Calculated properties

α-cristobalite SiO₂(101) bearing 4.9 single silanols per nm², after substitution of 1.2 OH per nm² by Cl, 1.63 nm² slab cell | r²SCAN+rVV10 | pre-modification mean Bader charge of surface Si that becomes bonded to 1 added Cl 3.35 e | average Bader charge on surface Si atoms with 1 added Cl, after surface modification 3.30 e | average backbond length to O before the modification for surface Si bound to 1 of the added Cl (intact backbonds only) 1.618 Å | post-modification average Si–O back-bond distance (unbroken bonds) at surface Si sites with 1 added Cl 1.611 Å
wurtzite ZnO with Li on 8.33% of the cation sites and compensating vacancies on 4.17% of the O sites, 0 GPa, Zn₄₄Li₄O₄₆ quasirandom supercell, single configuration | r²SCAN+rVV10 | mean atomic charge of Zn from Bader analysis 1.28 e | mean atomic charge of Li from Bader analysis 0.89 e | mean atomic charge of O from Bader analysis -1.30 e
charge-compensated Lu-doped tetragonal Hf₀.₅Zr₀.₅O₂ (P42/nmc) with Lu on 6.25% of cation sites and vacancies on 1.56% of O sites, 0 GPa, Hf₁₅Zr₁₅Lu₂O₆₃ quasirandom supercell, single configuration | r²SCAN+rVV10 | mean atomic charge of Lu from Bader analysis 2.24 e | mean atomic charge of Hf from Bader analysis 2.73 e | mean atomic charge of Zr from Bader analysis 2.70 e | mean atomic charge of O from Bader analysis -1.36 e
bond scission of adsorbed CH₂CHCH₂O that gives CH₂CHCH₂* and O* on cobalt (0001) | optB88-vdW//rev-vdW-DF2 (remark: not checked against measurements) | energy of reaction with all species adsorbed separately -0.74 eV
reaction Mo(N(CH3)2)4(g) + 8/3 SiH4(g) → Mo(s) + 8/3 SiH3N(CH3)2(g) + 2/3 N2(g) + 8/3 CH4(g) | r²SCAN+rVV10//rev-vdW-DF2 (remark: this method missed its lab check, putting depositions too far uphill) | reaction energy (electronic) -3.97 eV | ΔG_rxn (200 °C, each gas at 1 bar) -5.64 eV | ΔG_rxn (300 °C, each gas at 1 bar) -6.00 eV | ΔG_rxn (400 °C, each gas at 1 bar) -6.36 eV
Li₃Ga₂ (No. 166), r2SCAN-relaxed structure | LAK + Boltzmann transport with a constant relaxation time (remark: the same calculation in r2SCAN missed its lab check on Hall coefficients for a constant mean free path) | ordinary Hall coefficient R_0 at 295 K in a weak field parallel to a (negative for electron-like carriers) 1.51 ×10⁻¹⁰ m³/C | ordinary Hall coefficient R_0 in the low-field limit (T = 295 K, H ∥ c, negative for electrons) 5.75 ×10⁻¹⁰ m³/C | ordinary Hall effect (OHE) coefficient averaged over orientations at 295 K (weak field, negative for electrons) 2.92 ×10⁻¹⁰ m³/C
m-HfO₂, aluminum–hydrogen complex (Al_Hf–Hᵢ), charge -2, C1 symmetry, atom: the defect's H, with 3 Hf and 6 O as neighbours | r2SCAN meta-GGA | largest wavenumber from the one-atom partial Hessian (rest of the lattice frozen) 1391 cm^-1 | Einstein wavenumber along the intermediate principal axis (all other atoms fixed) 1290 cm^-1 | lowest vibrational wavenumber from the single-atom partial Hessian (all other atoms frozen) 918 cm^-1
SiMe3(NMe2) adsorbed on bare TiN(100), adsorbed as the whole molecule, 0.86 per square nanometre | r²SCAN+rVV10 | Q_Bader(adsorbate), net -0.07 e | adsorption-induced work function change -0.69 eV
gaseous Nb(vinyl)Cl4⁺, doublet, rearranged, cation of: tetrachloro(vinyl)niobium | ωB97X-D3(BJ) | Hirshfeld charge on Nb 0.73 e | Hirshfeld q_min(Cl) -0.07 e | most positive Cl net atomic charge by Hirshfeld partitioning 0.20 e | Hirshfeld atomic spin population of niobium 0.58 | lowest Hirshfeld atomic spin density among the Cl atoms 0.04 | maximum Hirshfeld N_α − N_β on one Cl atom 0.10
OH-terminated a-WO₃ (4.1 OH/nm²) as a model for tungsten native oxide, reaction C3H9Si* + H2 → C3H10Si + H* at a full inhibitor layer of (dimethylamino)trimethylsilane (bound by SiMe3(NMe2) + H* → SiC3H9* + C2H7N; 2.7 per nm²), lateral cell area 1.46 nm², under 10 Pa of gas | transition-state theory on ωB97M-V//r²SCAN+rVV10 (remark: r2SCAN+rVV10 missed its lab check on layers' densities and losses; a higher saddle may lie on the way; one patch of a glass that a learned potential made) | Arrhenius activation energy of the reaction from the adsorbed state at 250 °C 2.34 eV | log10(k/s⁻¹) from the adsorbed state at 250 °C -11.5 | log10(k_rev/s⁻¹) at 250 °C 2.5 | log10 γ (γ = reaction probability per collision) at 250 °C -24.3
polar orthorhombic (Pca21) Hf0.5Zr0.5O2 with Ge on 6.25% of the cation sites, clamped to the polar phase's (001) plane at -1% biaxial strain, in its own lowest orientation, one quasi-random Hf15Zr15Ge2O64 cell | GGA-PBEsol (remark: not checked against measurements) | energy above the polar Pca2_1 film 0.0 meV per formula unit
In-Ga-O in the amorphous phase (In:Ga at. ratio 1:1), In atom (neighbours O at 2.11, 2.12, 2.16, 2.18, 2.27 and 2.54 Å; nearest metal In at 3.21 Å; 4.76 Å from the defect) at an O vacancy (charge +1; the missing O was bonded to 1 In and 2 Ga; nearest metals Ga at 1.9 Å, Ga at 2.0 Å, In at 2.5 Å, In at 2.9 Å and Ga at 3.2 Å) | HSE06 on r²SCAN geometries (remark: not checked against measurements; a learned potential made the glass; it may ionize in a larger cell; this method's Ga and In couplings were 30 to 70% too small in two measured radicals; the isotropic part lacks core polarization; this form is never the stable one in HSE06) | isotropic ¹¹⁵In HFCC 144 MHz | smallest-magnitude eigenvalue of the In-115 hyperfine matrix 140 MHz | ¹¹⁵In A-tensor principal value (middle by absolute value) 140 MHz | ¹¹⁵In hyperfine coupling tensor principal component (largest in magnitude) 153 MHz
Co(CH₂CHCH₂) on Si-precovered (16.1 nm⁻²), Si-terminated CoSi₂(111), slab cell with a surface area of 1.12 nm² | rev-vdW-DF2 | adsorbate net charge from Bader charge analysis -0.33 e | work function change upon adsorption, ΔΦ -0.60 eV | harmonic ν_max of the adsorbate 3109 cm^-1
a-Si₃N₄ with an areal density of 4.3 per nm² for NH₂ and 4.3 per nm² for NH, reaction [C2H3O2]* + Ru(chd)(CO)3 → [C2H3O2]Ru(chd)(CO)2* + CO (Ru(chd)(CO)3 = tricarbonyl(1,3-cyclohexadiene)ruthenium) at a full inhibitor layer of acetic acid (bound by AcOH + NH2* → C2H3O2* + NH3; 4.3 per nm²), less one molecule per cell,, in-plane cell area 1.16 nm² | ωB97M-V//r²SCAN+rVV10 (remark: not checked against measurements; its edge-sharing tetrahedra may be unusually reactive; one patch of a glass that a learned potential made; the slab has a lower form) | reaction energy from the separated reactants to the adsorbed products 0.43 eV
gaseous ZnCl2(NCMe), name: (acetonitrile)dichlorozinc | binary-encounter-Bethe (BEB) theory on Hartree-Fock orbitals with an ωB97M-V threshold (remark: not checked against measurements) | total electron-impact ionization cross section at 12 eV 0.545 Å² | total electron-impact ionization cross section at 15 eV 2.40 Å² | total electron-impact ionization cross section at 20 eV 5.54 Å² | total electron-impact ionization cross section at 30 eV 10.1 Å² | total electron-impact ionization cross section at 50 eV 14.0 Å² | total electron-impact ionization cross section at 70 eV 14.9 Å²
clean ruthenium (0001) surface, reaction Ru(tmm)(CO)3 → Ru(tmm)(CO)2* + CO* (Ru(tmm)(CO)3 = tricarbonyl(trimethylenemethane)ruthenium) at a full inhibitor layer of pivalic acid (bound by tBuCOOH → C5H9O2* + ½ H2; 3.8 per nm²), less one molecule per cell,, in-plane cell area 1.57 nm² | r²SCAN+rVV10 (remark: the inhibitors move aside, over an unknown barrier) | Bader net atomic charge of the reacting C at the saddle point 0.66 e
LaNi₂B₂C (No. 139), r2SCAN-relaxed structure | LAK | Sharvin conductance per unit area through the (001) plane 0.431 ×10¹⁵ S/m² | Sharvin conductance per unit area through the (100) plane 0.668 ×10¹⁵ S/m² | Sharvin conductance per unit area through the (110) plane 0.656 ×10¹⁵ S/m² | Sharvin conductance per unit area through the (101) plane 0.647 ×10¹⁵ S/m² | Sharvin conductance per unit area through the (111) plane 0.648 ×10¹⁵ S/m²
diffusion of the Ni self-interstitial along the metastable form of the coincidence interface of NiAl(110) with N-terminated wurtzite AlN(000-1), commensurate 8:11 interface supercell, rotated 12.4°, AlN strained 3.7%/-2.7% | r2SCAN meta-GGA (remark: this method missed its lab check; an idealized interface; the defect's lowest form includes an antisite, and might come apart; the clean interface may be only metastable) | defect segregation energy, E_seg, from the NiAl bulk to the boundary (negative for attraction) -3.72 eV
gaseous RuF3, name: ruthenium trifluoride | binary-encounter-Bethe (BEB) theory on Hartree-Fock orbitals with an ωB97M-V threshold (remark: not checked against measurements; Hartree-Fock's electronic state may differ from DFT's) | Maxwellian electron-impact ionization rate coefficient at T_e = 2 eV 2.5e-17 m³/s | Maxwellian electron-impact ionization rate coefficient at T_e = 3 eV 3.4e-16 m³/s | Maxwellian electron-impact ionization rate coefficient at T_e = 5 eV 3.6e-15 m³/s | Maxwellian electron-impact ionization rate coefficient at T_e = 10 eV 2.8e-14 m³/s
Ni₂Si (No. 62), copper-for-silicon substitution (CuSi) | LAK + defect scattering theory (remark: not checked against measurements) | direction-averaged residual resistivity per atomic percent in the dilute limit 11.1 μΩ cm per at.%
V_N near the Si₃N₄/GaN interface on the polar faces of GaN, GaN(0001̄)/a-Si₃N₄, N face, interface 2, 5.3 Å into a-Si₃N₄, site coordinated by 3 Si | HSE06 hybrid DFT (remark: one site in one model; a metastable level; includes a wider rearrangement of the stack; the defect moves or rebonds away from this site; this method missed its lab check; includes rebonding) | defect transition level above the valence band of GaN for charge +1 → +2, without lattice relaxation after the transition 0.29 eV | Franck-Condon shift in the final state of the +1 → +2 charge transition 0.85 eV | mass-weighted structural difference between the equilibrium geometries in charge states +2 and +1 10.7 amu^½ Å
aqueous cleavage of the Hf-N bond of Hf(NH2)3-NHHf(NH2)3 (a cluster model of a nitrogen-rich nitride of Hf) by OH⁻, 3 additional explicit water molecules, 1 M etchant, hydrolysis | PBE0-D3(BJ)/SMD//B3LYP-D4 (remark: this method missed its lab check; includes the metal's uptake of water; the metal may hold too few waters; forms with a further bridge, which can be much lower, were left out) | ΔG(separated reactants → reactant complex) at 25 °C -247.7 kJ mol⁻¹ | ΔG‡ (Hf–N cleavage, 25 °C, vs. separated reactants) -202.2 kJ mol⁻¹ | ΔG of the product complex vs. separated reactants (25 °C) -266.9 kJ mol⁻¹
the aqueous equilibrium [Mn(H2O)6]²⁺ + NH3 ⇌ [Mn(NH3)(H2O)6]²⁺ | PBE0-D3(BJ)/SMD//B3LYP-D4 with no outer waters (remark: the same calculation in ωB97M-V/SMD missed its lab check; the method's mean absolute error on like measurements is 8.8 log units) | log10 of the association constant at 25 °C 0.0
amorphous-phase In₂O₃, In atom (bonded to 7 O; 3.51 Å from the defect) at an O vacancy holding two H (charge 0; as two H on metals; the missing O was bonded to 4 In; nearest metals In at 2.1 Å, In at 2.4 Å, In at 2.7 Å, In at 2.8 Å and In at 3.5 Å) | LAK on r²SCAN geometries (remark: such values missed their lab check, which had only other elements; a learned potential made the glass; includes a lasting rearrangement of the glass) | ¹¹⁵In quadrupolar coupling constant C_Q -52 MHz